Computed values

When SrFeAl3 (Pm-3m) is calculated with DFT-r2SCAN, the ε1 at 633 nm is 18 and the imaginary dielectric function ε2(633 nm) is 14. We ran DFT-HSE06 on monoclinic BeMgLiH5 (C2/c, no. 15) and found that its theoretical E_gap is 4.92 eV. When rhombohedral Sr3LiSbO6 (R-3c, no. 167) is calculated with DFT-r2SCAN, the zz component of the Li electric-field-gradient tensor in its principal axis system is -0.036 ×10²¹ V/m², the η of the EFG at Li is 0.00, the absolute value of the nuclear quadrupole coupling constant of lithium is 0.035 MHz, the highest nuclear quadrupole resonance frequency of lithium is 0.017 MHz, the zz component of the Sr electric-field-gradient tensor in its principal axis system is -4.38 ×10²¹ V/m² and the η of the EFG at Sr is 0.69. When monoclinic PTeS3 (P2_1/c, no. 14) is calculated with r2SCAN+rVV10 shifted to the HSE06 gap, the RI (589 nm, ⊥ bc plane) is 2.99, the refractive index along the b axis at 589 nm is 3.02 and the refractive index nc at 589 nm is 3.29. We ran DFT-r2SCAN on orthorhombic SnKCsO3 (Cmcm, no. 63) and found that its number of electrons in occupied 5p states per Sn atom is 1.0, its occupied Sn 5p band centre relative to the VBM is -2.89 eV, its number of electrons in occupied 2p states per O atom is 5.1 and its occupied O 2p band centre relative to the VBM is -1.45 eV. When orthorhombic SnAuYS3 (Pnma, no. 62) is calculated with DFT-r2SCAN, the number of electrons in occupied 3p states per S atom is 4.7 and the occupied S 3p band centre relative to the VBM is -3.04 eV. When orthorhombic Au5Cu5Ca2 (Pmmm, no. 47) is calculated with DFT-r2SCAN, the unscreened Drude plasma energy is 5.93 eV, the smallest eigenvalue of the unscreened plasma frequency tensor is 4.83 eV, the plasmonic quality factor −ε1/ε2 at 633 nm is 0.99, the solar absorptance of an opaque sample is 30 %, the daylight transmittance of a 10 nm film is 39 % and the spectral width of the hyperbolic regime is 0.00 eV. When monoclinic PaY2Cs3S6 (C2/m, no. 12) is calculated with r2SCAN+rVV10, the zz component of the Y electric-field-gradient tensor in its principal axis system is 2.02 ×10²¹ V/m² and the η of the EFG at Y is 0.02.